Calculated properties

We ran r²SCAN+rVV10 shifted to the HSE06 gap on C10H16N10OS2 (P-1) and found that its refractive index at 589 nm (at 38° from b) is 1.83, its refractive index at 589 nm (at 9° from a) is 1.89 and its refractive index at 589 nm (perpendicular to the ab plane) is 2.34.
We ran r²SCAN+rVV10 shifted to the HSE06 gap on IrAgK2Br6 (R-3) and found that its refractive index at 589 nm (across c) is 2.37 and its refractive index at 589 nm (along c) is 2.36.
We ran r²SCAN+U+rVV10 shifted to the HSE06 gap on MnRb2I4 (P21/m) and found that its refractive index at 589 nm (along b) is 1.87, its refractive index at 589 nm (nearly perpendicular to the bc plane) is 1.88 and its refractive index at 589 nm (at 6° from c) is 1.88.
We ran r²SCAN+rVV10 shifted to the HSE06 gap on KH2S4 (P1) and found that its refractive index at 589 nm (at 46° from c) is 1.99, its refractive index at 589 nm (at 8° from b) is 2.38 and its refractive index at 589 nm (at 38° from a) is 2.46.
We ran r²SCAN+U shifted to the HSE06 gap on GaNiAg2F8 (P2/m) and found that its refractive index at 589 nm (along b) is 1.29, its refractive index at 589 nm (at 39° from a) is 1.54 and its refractive index at 589 nm (at 43° from c) is 2.17.
We ran r²SCAN+U shifted to the HSE06 gap on AgCo3(HPO4)2(PO4) (C2/c) and found that its refractive index at 589 nm (nearly perpendicular to the ab plane) is 1.74, its refractive index at 589 nm (at 9° from a) is 1.76 and its refractive index at 589 nm (along b) is 1.79.
When C5H6ClCrNO3 (Cc) is calculated with r²SCAN+rVV10 shifted to the HSE06 gap, the refractive index at 589 nm (at 38° from a) is 1.73, the refractive index at 589 nm (at 33° from c) is 1.99 and the refractive index at 589 nm (along b) is 1.99.
We ran r²SCAN+rVV10 shifted to the HSE06 gap on Na2HgGeS4 (I-4) and found that its refractive index at 589 nm (across c) is 2.34 and its refractive index at 589 nm (along c) is 2.28.
When PrAl3(BO3)4 (C2/c) is calculated with r²SCAN shifted to the HSE06 gap, the refractive index at 589 nm (at 30° from c) is 1.70, the refractive index at 589 nm (along b) is 1.77 and the refractive index at 589 nm (at 43° from a) is 1.77.
We ran r²SCAN+U shifted to the HSE06 gap on MnF3 (P-1) and found that its refractive index at 589 nm (at 39° from a) is 1.78, its refractive index at 589 nm (at 38° from b) is 1.89 and its refractive index at 589 nm (nearly perpendicular to the ab plane) is 2.11.
When ZnSrOSe (Cmc21) is calculated with r²SCAN shifted to the HSE06 gap, the refractive index at 589 nm (along a) is 2.32, the refractive index at 589 nm (along b) is 2.16 and the refractive index at 589 nm (along c) is 2.14.
When KBeScTe3 (Cmcm) is calculated with r²SCAN+rVV10 shifted to the HSE06 gap, the refractive index at 589 nm (along a) is 3.26, the refractive index at 589 nm (along b) is 2.75 and the refractive index at 589 nm (along c) is 3.22.
We ran r²SCAN+rVV10 shifted to the HSE06 gap on C5H5NCl2 (P21/m) and found that its refractive index at 589 nm (at 41° from a) is 1.57, its refractive index at 589 nm (along b) is 1.90 and its refractive index at 589 nm (at 30° from c) is 2.05.
When GdHBrCl (P-3m1) is calculated with r²SCAN+rVV10 shifted to the HSE06 gap, the refractive index at 589 nm (across c) is 2.05 and the refractive index at 589 nm (along c) is 1.96.
We ran r²SCAN shifted to the HSE06 gap on BaCu2S2 (Pnma) and found that its refractive index at 589 nm (along a) is 2.88, its refractive index at 589 nm (along b) is 3.04 and its refractive index at 589 nm (along c) is 3.12.
When NiKCl3 (P63/mmc) is calculated with r²SCAN+U shifted to the HSE06 gap, the refractive index at 589 nm (across c) is 1.75 and the refractive index at 589 nm (along c) is 1.79.
We ran r²SCAN+U shifted to the HSE06 gap on CuTi3Sn2(PO4)6 (P1) and found that its refractive index at 589 nm (at 58° from b) is 1.80, its refractive index at 589 nm (at 33° from b) is 1.81 and its refractive index at 589 nm (at 21° from c) is 1.83.
We ran r²SCAN+rVV10 shifted to the HSE06 gap on GaLa3Te6 (Cmc21) and found that its refractive index at 589 nm (along a) is 3.58, its refractive index at 589 nm (along b) is 3.32 and its refractive index at 589 nm (along c) is 3.52.
When C14H6Ag2N2NiO10 (P-1) is calculated with r²SCAN+rVV10 shifted to the HSE06 gap, the refractive index at 589 nm (at 43° from a) is 1.75, the refractive index at 589 nm (at 41° from c) is 1.96 and the refractive index at 589 nm (at 15° from b) is 2.07.
When C20H20I2N8 (P-1) is calculated with r²SCAN+rVV10 shifted to the HSE06 gap, the refractive index at 589 nm (at 45° from a) is 1.67, the refractive index at 589 nm (at 36° from b) is 1.76 and the refractive index at 589 nm (at 49° from a) is 2.33.
When KCuPuBr5 (C2/c) is calculated with r²SCAN+rVV10 shifted to the HSE06 gap, the refractive index at 589 nm (at 16° from c) is 1.89, the refractive index at 589 nm (at 38° from a) is 1.97 and the refractive index at 589 nm (along b) is 1.98.
We ran r²SCAN+rVV10 shifted to the HSE06 gap on C13H8N4O (P-1) and found that its refractive index at 589 nm (at 46° from b) is 1.59, its refractive index at 589 nm (at 32° from c) is 1.93 and its refractive index at 589 nm (at 29° from a) is 1.99.
When Ga2MgTeO6 (C2/c) is calculated with r²SCAN shifted to the HSE06 gap, the refractive index at 589 nm (along b) is 1.96, the refractive index at 589 nm (at 33° from a) is 2.07 and the refractive index at 589 nm (at 20° from c) is 2.08.
We ran r²SCAN+rVV10 shifted to the HSE06 gap on InRbSe2 (C2/c) and found that its refractive index at 589 nm (perpendicular to the ab plane) is 2.31, its refractive index at 589 nm (along a) is 2.37 and its refractive index at 589 nm (along b) is 2.37.
We ran r²SCAN+U+rVV10 shifted to the HSE06 gap on Ti2IBrCl2 (Pmn21) and found that its refractive index at 589 nm (along a) is 2.08, its refractive index at 589 nm (along b) is 2.09 and its refractive index at 589 nm (along c) is 1.95.
When C12H12NaO12Tb (C2221) is calculated with r²SCAN+rVV10 shifted to the HSE06 gap, the refractive index at 589 nm (along a) is 1.73, the refractive index at 589 nm (along b) is 1.82 and the refractive index at 589 nm (along c) is 1.58.
We ran r²SCAN shifted to the HSE06 gap with spin–orbit coupling on Pb3As2Te2S4 (R-3m) and found that its refractive index at 589 nm (across c) is 5.85 and its refractive index at 589 nm (along c) is 5.58.
When GaAlTe3 (Cc) is calculated with r²SCAN+rVV10 shifted to the HSE06 gap, the refractive index at 589 nm (perpendicular to the bc plane) is 3.34, the refractive index at 589 nm (along b) is 3.38 and the refractive index at 589 nm (along c) is 3.77.
When Ba6Fe8S15 (I4/m) is calculated with r²SCAN shifted to the HSE06 gap, the refractive index at 589 nm (across c) is 2.23 and the refractive index at 589 nm (along c) is 5.03.
When NbTlRb2Cl6 (I4/m) is calculated with r²SCAN+rVV10 shifted to the HSE06 gap, the refractive index at 589 nm (across c) is 1.84 and the refractive index at 589 nm (along c) is 1.79.
When C13H8Br3CuN2O (Pc) is calculated with r²SCAN+rVV10 shifted to the HSE06 gap, the refractive index at 589 nm (at 33° from a) is 1.78, the refractive index at 589 nm (along b) is 2.16 and the refractive index at 589 nm (at 45° from c) is 2.27.
When NbGd3O7 (Pc) is calculated with r²SCAN shifted to the HSE06 gap, the refractive index at 589 nm (at 23° from a) is 2.05, the refractive index at 589 nm (along b) is 2.13 and the refractive index at 589 nm (at 51° from c) is 2.14.